Calculated properties

crystal, functional, remark, breaking Ta-C bond distance at the TS [angstrom], net atomic Bader charges summed over the adsorbate in the transition state [e], ΔE_ZPE‡ for the forward reaction [eV]
the reaction Ta(Cp)* → Ta* + (Cp)* on N-terminated ε-TaN(10-11), rev-vdW-DF2, the saddle has no imaginary mode on a rigid slab, 3.11, -0.45, -0.09
decomposition of surface-bound Ta(C2H5)F4 to surface-bound TaF4 and C2H5 on aluminum-terminated Al3Ta(110), rev-vdW-DF2, the saddle has no imaginary mode on a rigid slab; the saddle is mainly another motion than the bond's breaking, 3.50, -2.11, -0.02